Computed values

| Formula | Symmetry | Case | Method | Acoustic-phonon contribution to the hole resistivity, to the nearest 5% [%] | Hole density-of-states effective mass (HSE06 bands) [m₀] |
|---|---|---|---|---|---|
| LaHSe | P$\bar{6}$m2, #187 | carriers: holes | PBEsol, with HSE06's band energies | 5 | 0.54 |